Simulation summary

We ran LAK ΔSCF on r2SCAN geometries on the nearest metal to an H on metal at interstitial H (charge -1) in a-InGaZnO (In:Ga:Zn = 2:3:1) (remark: not checked against measurements; a learned potential made the glass; some sites aren't minima in HSE06; some sites include a lasting rearrangement of the glass; most sites probably have a lower form) and found that its 1σ spread of the In 3d core-level binding-energy shift over 11 sites where that atom is In is 0.37 eV.

When the nearest metal to an H on metal at an O vacancy holding one H (charge -1; with two electrons trapped on metals) in amorphous In₂O₃ is calculated with HSE06 ΔSCF on r2SCAN geometries (remark: not checked against measurements; a learned potential made the glass; most sites may ionize in a larger cell; some sites aren't minima in HSE06; some sites include a lasting rearrangement of the glass; most sites are probably less stable than at charge +1), the 1σ spread of the In 3d core-level binding-energy shift over 9 sites where that atom is In is 0.22 eV.

When a metal with a share of the trapped electrons at interstitial H (charge -1; with two electrons trapped on metals) in amorphous indium-gallium oxide (2:1 In:Ga) is calculated with HSE06 ΔSCF on r2SCAN geometries (remark: not checked against measurements; a learned potential made the glass; some sites may ionize in a larger cell; some sites aren't minima in HSE06; some sites include a lasting rearrangement of the glass; most sites are probably less stable than at charge +1), the 1σ spread of the In 3d core-level binding-energy shift over 48 sites where that atom is In is 0.30 eV.

We ran HSE06 ΔSCF on r2SCAN geometries on the metal atom (of those within 4 Å) whose 1s level changes most at an O vacancy (charge +2) in amorphous In-Zn oxide (In:Zn = 2:1) (remark: not checked against measurements; a learned potential made the glass; some sites aren't minima in HSE06; some sites include a lasting rearrangement of the glass) and found that its 1σ spread of the In 3d core-level binding-energy shift over 24 sites where that atom is In is 0.23 eV.

We ran HSE06 ΔSCF on r2SCAN geometries on a metal with a share of the trapped electrons at interstitial H (charge -1; with two electrons trapped on metals) in a-InGaZnO (In:Ga:Zn = 3:2:1) (remark: not checked against measurements; a learned potential made the glass; most sites may ionize in a larger cell; some sites include a lasting rearrangement of the glass; most sites are probably less stable than at charge +1) and found that its 1σ spread of the In 3d core-level binding-energy shift over 45 sites where that atom is In is 0.25 eV.

When the metal atom (of those within 4 Å) whose 1s level changes most at an O vacancy (charge +2) in amorphous phase of InGaZnO₄ (270 K/ps quench) is calculated with LAK ΔSCF on r2SCAN geometries (remark: not checked against measurements; a learned potential made the glass; some sites aren't minima in HSE06; some sites include a lasting rearrangement of the glass), the 1σ spread of the In 3d core-level binding-energy shift over 14 sites where that atom is In is 0.26 eV.